First-principles data

With RPBE on rescaled r2SCAN geometries, we obtain for an isolated 0.64 nm thick (0001) slab of Ru [No. 194] (thickness: 3 atomic layers, top-side adsorbate: ordered N at 7.9 atoms/nm², temperature: 300 K, transport direction: [1-100]) (remark: not checked against measurements) a G_ball/W (ΔE_F = -0.2 eV) of 11.3 G₀/nm, a G_ball/W (ΔE_F = -0.1 eV) of 12.5 G₀/nm, a G_ball/W (ΔE_F = +0.1 eV) of 11.9 G₀/nm and a G_ball/W (ΔE_F = +0.2 eV) of 11.6 G₀/nm.

Calculations on a free-standing 3.91 nm thick (111) film of Al [Fm-3m] (17 atomic layers, 300 K, current along [1-21]) with RPBE on rescaled r2SCAN geometries (remark: not checked against measurements) yield a G_ball/W (ΔE_F = -0.2 eV) of 62.0 G₀/nm, a G_ball/W (ΔE_F = -0.1 eV) of 62.4 G₀/nm, a G_ball/W (ΔE_F = +0.1 eV) of 62.3 G₀/nm and a G_ball/W (ΔE_F = +0.2 eV) of 62.4 G₀/nm.

With r²SCAN, we obtain for an isolated 1.16 nm thick (100) slab of Ta [No. 229] ([001] transport, 7 ML slab, 300 K) (remark: not checked against measurements) a G_ball/W (ΔE_F = -0.2 eV) of 18.0 G₀/nm, a G_ball/W (ΔE_F = -0.1 eV) of 16.9 G₀/nm, a G_ball/W (ΔE_F = +0.1 eV) of 13.0 G₀/nm and a G_ball/W (ΔE_F = +0.2 eV) of 12.2 G₀/nm.

Calculations on an isolated 0.66 nm thick (111) slab of Rh [No. 225] ([1-21] transport, 3 ML slab, 300 K) with PBEsol + non-self-consistent spin-orbit coupling on rescaled r2SCAN geometries (remark: not checked against measurements) yield a ballistic conductance per unit width G/W of 17.0 G₀/nm, a specific ballistic conductance G_b/A of 2.02 ×10¹⁵ S/m², a ballistic conductance per area normalized to the bulk value of 0.885 and a conductivity ratio σ/σ_bulk assuming equal, constant relaxation times of 0.674.

Calculations on an isolated 0.72 nm thick (100) slab of AlNi [No. 221] (conduction along [011] at 300 K, ordered array of 6.1 oxygen adatoms per nm² on the upper face of 5 atomic layers ending in aluminum on both sides) with RPBE on rescaled r2SCAN geometries (remark: not checked against measurements) yield a G_ball/W (ΔE_F = -0.2 eV) of 7.64 G₀/nm, a G_ball/W (ΔE_F = -0.1 eV) of 7.62 G₀/nm, a G_ball/W (ΔE_F = +0.1 eV) of 9.29 G₀/nm and a G_ball/W (ΔE_F = +0.2 eV) of 9.24 G₀/nm.

Calculations on an isolated 0.64 nm thick (100) slab of TiN [No. 225] (thickness: 3 atomic layers, top-side adsorbate: ordered Cl at 5.6 atoms/nm², temperature: 300 K, transport direction: [001]) with PBEsol on rescaled r2SCAN geometries (remark: not checked against measurements) yield a G_ball/W (ΔE_F = -0.2 eV) of 6.81 G₀/nm, a G_ball/W (ΔE_F = -0.1 eV) of 6.79 G₀/nm, a G_ball/W (ΔE_F = +0.1 eV) of 6.92 G₀/nm and a G_ball/W (ΔE_F = +0.2 eV) of 7.59 G₀/nm.

With RPBE on rescaled r2SCAN geometries, we obtain for an isolated 1.84 nm thick (111) slab of CoSi2 [No. 225] (18 atomic planes, Si termination top and bottom, bulk-truncated d_12(Si–Co) = 0.77 Å, 300 K, I ∥ [1-21]) (remark: not checked against measurements) a G_ball/W (ΔE_F = -0.2 eV) of 19.1 G₀/nm, a G_ball/W (ΔE_F = -0.1 eV) of 19.4 G₀/nm, a G_ball/W (ΔE_F = +0.1 eV) of 17.7 G₀/nm and a G_ball/W (ΔE_F = +0.2 eV) of 14.8 G₀/nm.

With PBEsol on rescaled r2SCAN geometries, we obtain for a free-standing 0.83 nm thick (111) film of Cu [Fm-3m] (4 atomic layers, 300 K, current along [10-1]) (remark: not checked against measurements) a G_ball/W (ΔE_F = -0.2 eV) of 13.0 G₀/nm, a G_ball/W (ΔE_F = -0.1 eV) of 13.1 G₀/nm, a G_ball/W (ΔE_F = +0.1 eV) of 13.3 G₀/nm and a G_ball/W (ΔE_F = +0.2 eV) of 13.5 G₀/nm.

Calculations on a free-standing 4.98 nm thick (111) film of Pt [Fm-3m] (22 atomic layers, 300 K, current along [1-21]) with RPBE on rescaled PBEsol geometries (remark: not checked against measurements) yield a ballistic conductance per unit width G/W of 112 G₀/nm, a specific ballistic conductance G_b/A of 1.71 ×10¹⁵ S/m², a ballistic conductance per area normalized to the bulk value of 0.835 and a conductivity ratio σ/σ_bulk assuming equal, constant relaxation times of 0.724.

With r²SCAN, we obtain for an isolated 0.64 nm thick (001) slab of TiSi2 [No. 70] (short axis a, long axis c, 3 layers of atoms, ordered N adsorption on the top surface only, areal density 5.1 at./nm², temperature 300 K, transport direction [100]) (remark: not checked against measurements) a ballistic conductance per unit width G/W of 2.99 G₀/nm, a specific ballistic conductance G_b/A of 0.362 ×10¹⁵ S/m², a ballistic conductance per area normalized to the bulk value of 0.541, a conductivity ratio σ/σ_bulk assuming equal, constant relaxation times of 0.318 and a ballistic conductance normalised by that of the bare film for the same transport direction of 0.589.

Calculations on a free-standing 1.2 nm thick (110) film of CoAl [Pm-3m] (6 atomic layers, with 8.9 Cl atoms/nm² adsorbed in an ordered layer on the top face, 300 K, current along [001]) with r2SCAN on rescaled PBEsol geometries (remark: not checked against measurements; the adsorbed atoms are so close that they probably repel and overlap) yield a G_ball/W (ΔE_F = -0.2 eV) of 11.1 G₀/nm, a G_ball/W (ΔE_F = -0.1 eV) of 10.3 G₀/nm, a G_ball/W (ΔE_F = +0.1 eV) of 7.68 G₀/nm and a G_ball/W (ΔE_F = +0.2 eV) of 7.91 G₀/nm.

With r²SCAN, we obtain for a free-standing 0.48 nm thick (111) film of Au [Fm-3m] (2 atomic layers, 300 K, current along [10-1]) (remark: not checked against measurements) a ballistic conductance per unit width G/W of 6.07 G₀/nm, a specific ballistic conductance G_b/A of 0.987 ×10¹⁵ S/m², a ballistic conductance per area normalized to the bulk value of 1.09 and a conductivity ratio σ/σ_bulk assuming equal, constant relaxation times of 1.06.

Calculations on an isolated 0.77 nm thick (100) slab of Ir [No. 225] (thickness: 4 atomic layers, top-side adsorbate: ordered H at 6.7 atoms/nm², temperature: 300 K, transport direction: [011]) with r²SCAN (remark: not checked against measurements) yield a G_ball/W (ΔE_F = -0.2 eV) of 17.6 G₀/nm, a G_ball/W (ΔE_F = -0.1 eV) of 18.1 G₀/nm, a G_ball/W (ΔE_F = +0.1 eV) of 15.4 G₀/nm and a G_ball/W (ΔE_F = +0.2 eV) of 14.3 G₀/nm.

With PBEsol + non-self-consistent spin-orbit coupling on rescaled r2SCAN geometries, we obtain for an isolated 0.64 nm thick (110) slab of AlIr [No. 221] ([001] transport, 3 ML slab, 300 K) (remark: not checked against measurements) a G_ball/W (ΔE_F = -0.2 eV) of 8.45 G₀/nm, a G_ball/W (ΔE_F = -0.1 eV) of 8.98 G₀/nm, a G_ball/W (ΔE_F = +0.1 eV) of 8.07 G₀/nm and a G_ball/W (ΔE_F = +0.2 eV) of 8.00 G₀/nm.

With PBEsol + non-self-consistent spin-orbit coupling on rescaled r2SCAN geometries, we obtain for a free-standing 0.45 nm thick (110) film of MoSi2 [I4/mmm] (2 atomic layers, 300 K, current along [1-10]) (remark: not checked against measurements) a ballistic conductance per unit width G/W of 3.93 G₀/nm, a specific ballistic conductance G_b/A of 0.674 ×10¹⁵ S/m², a ballistic conductance per area normalized to the bulk value of 5.57 and a conductivity ratio σ/σ_bulk assuming equal, constant relaxation times of 4.10.

Calculations on an isolated 0.56 nm thick (10-10) slab of MoP [No. 187] ([1-210] transport at 300 K, 4 atomic planes, top and bottom surfaces differ, upper one terminated by P) with RPBE on rescaled r2SCAN geometries (remark: not checked against measurements) yield a G_ball/W (ΔE_F = -0.2 eV) of 4.36 G₀/nm, a G_ball/W (ΔE_F = -0.1 eV) of 3.83 G₀/nm, a G_ball/W (ΔE_F = +0.1 eV) of 3.84 G₀/nm and a G_ball/W (ΔE_F = +0.2 eV) of 4.33 G₀/nm.

With PBEsol on rescaled r2SCAN geometries, we obtain for an isolated 1.48 nm thick (110) slab of AlRu [No. 221] ([1-10] transport, 7 ML slab, 300 K) (remark: not checked against measurements; functionals differ widely on its moments) a G_ball/W (ΔE_F = -0.2 eV) of 19.2 G₀/nm, a G_ball/W (ΔE_F = -0.1 eV) of 18.0 G₀/nm, a G_ball/W (ΔE_F = +0.1 eV) of 15.9 G₀/nm and a G_ball/W (ΔE_F = +0.2 eV) of 14.3 G₀/nm.

Calculations on an isolated 1.78 nm thick (110) slab of Mo [No. 229] ([001] transport, 8 ML slab, 300 K) with r²SCAN (remark: not checked against measurements) yield a G_ball/W (ΔE_F = -0.2 eV) of 30.7 G₀/nm, a G_ball/W (ΔE_F = -0.1 eV) of 30.4 G₀/nm, a G_ball/W (ΔE_F = +0.1 eV) of 31.1 G₀/nm and a G_ball/W (ΔE_F = +0.2 eV) of 32.2 G₀/nm.

With r²SCAN, we obtain for an isolated 0.61 nm thick (100) slab of ScAl3 [No. 221] (conduction along [010] at 300 K, ordered array of 6 nitrogen adatoms per nm² on the upper face of 3 atomic layers ending in aluminum on both sides) (remark: not checked against measurements) a ballistic conductance per unit width G/W of 2.90 G₀/nm, a specific ballistic conductance G_b/A of 0.367 ×10¹⁵ S/m², a ballistic conductance per area normalized to the bulk value of 0.632, a conductivity ratio σ/σ_bulk assuming equal, constant relaxation times of 0.380 and a ballistic conductance normalised by that of the bare film for the same transport direction of 0.539.

With PBEsol on rescaled r2SCAN geometries, we obtain for an isolated 0.71 nm thick (111) slab of Ag [No. 225] ([10-1] transport, 3 ML slab, 300 K) (remark: not checked against measurements) a ballistic conductance per unit width G/W of 8.81 G₀/nm, a specific ballistic conductance G_b/A of 0.973 ×10¹⁵ S/m², a ballistic conductance per area normalized to the bulk value of 1.05 and a conductivity ratio σ/σ_bulk assuming equal, constant relaxation times of 1.00.

With PBEsol on rescaled r2SCAN geometries, we obtain for an isolated 1.34 nm thick (010) slab of NiSi [No. 62] ([100] transport, 8 ML slab, 300 K) (remark: not checked against measurements) a ballistic conductance per unit width G/W of 10.3 G₀/nm, a specific ballistic conductance G_b/A of 0.601 ×10¹⁵ S/m², a ballistic conductance per area normalized to the bulk value of 0.919 and a conductivity ratio σ/σ_bulk assuming equal, constant relaxation times of 0.651.

With PBEsol on rescaled r2SCAN geometries, we obtain for an isolated 1.78 nm thick (10-10) slab of TaN [No. 187] ([0001] transport at 300 K, 14 atomic planes, top and bottom surfaces differ, upper one terminated by Ta) (remark: not checked against measurements) a G_ball/W (ΔE_F = -0.2 eV) of 9.30 G₀/nm, a G_ball/W (ΔE_F = -0.1 eV) of 9.70 G₀/nm, a G_ball/W (ΔE_F = +0.1 eV) of 5.42 G₀/nm and a G_ball/W (ΔE_F = +0.2 eV) of 4.32 G₀/nm.

With r²SCAN, we obtain for an isolated 0.57 nm thick (001) slab of TaP [No. 109] (asymmetric slab of 4 atomic layers, Ta-terminated top surface, T = 300 K, transport along the lower-conductivity in-plane <100> direction) (remark: not checked against measurements; magnetic here, unlike the bulk, perhaps spuriously; functionals differ widely on its moments) a G_ball/W (ΔE_F = -0.2 eV) of 4.59 G₀/nm, a G_ball/W (ΔE_F = -0.1 eV) of 3.48 G₀/nm, a G_ball/W (ΔE_F = +0.1 eV) of 2.31 G₀/nm and a G_ball/W (ΔE_F = +0.2 eV) of 2.92 G₀/nm.

With PBEsol on rescaled r2SCAN geometries, we obtain for an isolated 0.69 nm thick (100) slab of TaAs [No. 109] ([001] transport, 4 ML slab, 300 K) (remark: not checked against measurements; very sensitive to the Fermi level) a G_ball/W (ΔE_F = -0.2 eV) of 2.09 G₀/nm, a G_ball/W (ΔE_F = -0.1 eV) of 1.52 G₀/nm, a G_ball/W (ΔE_F = +0.1 eV) of 1.95 G₀/nm and a G_ball/W (ΔE_F = +0.2 eV) of 2.99 G₀/nm.